Computed values

[hybrid DFT (HSE06)] oxygen vacancy with incorporated fluorine near the interface between amorphous HfO2 and the amorphous In2O3 beneath it, 2.4 Å into the amorphous In2O3 from interface 1 (remark: one site in one model; a lower structure may be missing; not checked against measurements): binding energy (positive if bound) relative to interstitial F 5.8 Å into the amorphous In2O3 (Fermi level at the VBM of amorphous In2O3) = 1.21 eV, binding energy (positive if bound) relative to interstitial F 5.8 Å into the amorphous In2O3 (Fermi level at mid-gap of amorphous In2O3) = 1.21 eV